MgCoSn₂ (Cmcm, no. 63), same cell size and shape as MgIrSn₂ by vdW-DF2 → theoretical band gap 0.0 eV
W₂Re₃S₆Se₄ (Cm, no. 8), pressure: 8 GPa by r²SCAN+D3(BJ) → theoretical band gap 0.0 eV
Hf₃Zr₃NiSb₂ (P6̄2m, no. 189) by r²SCAN+rVV10 → theoretical band gap 0.0 eV
FeGa₃ (P4₂/mnm, no. 136), +1.5% uniaxial deformation along [100] by PBEsol → theoretical band gap 0.4 eV
CaPdP (P6₃/mmc, no. 194) by HSE06 → theoretical band gap 0.0 eV
CuPN2 (I-42d), -0.8% biaxial strain in the (100) plane by QSGW → theoretical band gap 3.9 eV
HgSe (P3₂21, no. 154) by r²SCAN → theoretical band gap 1.3 eV; vs lab value: HgSe (F-43m): band gap = 0.0 eV (zero-gap material)
ZrPt₅Co₂ (I4/mmm, no. 139), spin-unpolarized by HSE06 → theoretical band gap 0.0 eV
CaO₄ (C2/c, no. 15) by OFR2 → theoretical band gap 0.0 eV
Ag₄In₄Se₅S₃ (P1, no. 1), (001) biaxial strain, ε∥ = +2%, ε⊥ = 0 by GW (G₀W₀@r²SCAN) → theoretical band gap 0.9 eV
triclinic Mg₂V₂O₇, -1% uniaxial deformation along [010] by r²SCAN+rVV10 (remark: doubtful: the cell isn't fully relaxed) → theoretical band gap 3.1 eV
PtAl₄Ga (P4/mmm, no. 123) by r²SCAN+SOC → theoretical band gap 0.0 eV
ordered WSi₁.₅Ge₀.₅ (Amm2, no. 38), +2.4% uniaxial deformation along [100] by r²SCAN → theoretical band gap 0.0 eV
SiN₂ (Pa3̄, no. 205) by DD-PBE0 → theoretical band gap 7.0 eV
ZrS₃ (P2₁/m, no. 11), -0.75% uniaxial deformation along [001] by GFN1-xTB (tight binding) (remark: doubtful: it relaxed to a cell whose proportions differ from the given one's by over 8%) → theoretical band gap 1.0 eV; vs lab value: unstrained ZrS3 (monoclinic, P21/m): optical gap = 2.17 eV (single crystal, optical transmission)
GeSc₂S₂Te₂ (Pmm2, no. 25) by TM → theoretical band gap 0.0 eV
Mg₂NbO₃ (C2/m, no. 12) by HSE06 (remark: doubtful: a missing or small moment may come from starting with too little spin, or none) → theoretical band gap 0.0 eV
SrHfO3 (R-3c) by LDA → theoretical band gap 4.1 eV; vs lab value: SrHfO3 (cubic perovskite, Pm-3m): band gap = 6.1 eV
α-NbO₂ (I4₁/a, no. 88) by HSE06 → theoretical band gap 1.5 eV; vs lab value: band gap = 0.88 eV
6H-ZnS, -2% equibiaxial strain in (101̄0) by PBEsol → theoretical band gap 2.1 eV; vs lab value: unstrained ZnS (6H, P63mc): band gap = 3.84 eV
Rb₂CdGeSe₄ (I4̄, no. 82) by HSE06 → theoretical band gap 2.5 eV
ordered Sr₀.₇₅Ca₀.₂₅O (Pm3̄m, no. 221) by HSE06 → theoretical band gap 4.9 eV
Fe₃Co₄Sn₂ (P3̄m1, no. 164) by HISS → theoretical band gap 0.0 eV
Hf2SnSSe5 (P3m1), +1% biaxial strain in the (0001) plane by r²SCAN+rVV10 → theoretical band gap 0.8 eV
Ni₃Pt₄Cu (P4/mmm, no. 123), +2% uniaxial deformation along [001] by LDA → theoretical band gap 0.0 eV
Rh₄Au₂Ni₅ (P1̄, no. 2), same cell size and shape as Co₂Rh₄Ni₅ by HSE06 → theoretical band gap 0.0 eV
LiMgBN₂ (I4̄m2, no. 119) by HSEsol → theoretical band gap 3.7 eV
H₃Se₂ (P1, no. 1) by rev-vdW-DF2 → theoretical band gap 2.2 eV
ordered Sn₀.₇₅Ge₀.₂₅ (I4̄2d, no. 122), same cell size and shape as InSn₃ by rVV10 → theoretical band gap 0.0 eV
TeAs₂ (P3̄m1, no. 164) by r²SCAN+D4 → theoretical band gap 0.0 eV
V₂O₅ (P1̄, no. 2) by M06 → theoretical band gap 4.5 eV; vs lab value: V2O5 (Pmmn): band gap = 2.2 eV
Ag2Li2MoO4 (C2/m), on the lattice of Na2Li2MoO4 by HSE06 → theoretical band gap 0.0 eV